{"formula": "MgZn3Se4", "sg": "P-43m", "case": "Ir on Mg's site, an ordered alloy", "xc": "r2SCAN with HSE06 band edges", "remark": "spin-orbit coupling matters here, and is left out; less sure for a partly filled d or f shell; a charge may not be stable; an unsure finite-size correction; the host's gap may be too narrow", "triple donor level (+3/+2) above E_v [eV]": 0.09, "triple donor level (+3/+2) below E_c [eV]": 2.55}
{"formula": "4H-SiC", "sg": "P63mc", "case": "interstitial H next to interstitial O, net spin 1 μB at charge 0 and 0 μB at charge -1, in a metastable form at charge -1", "xc": "HSE06", "remark": "one charge is never the lowest (negative U); one charge would lose its carrier to a band", "acceptor ionization energy (0/−1) [eV]": 3.15, "acceptor level (0/−1) below E_c [eV]": -0.01}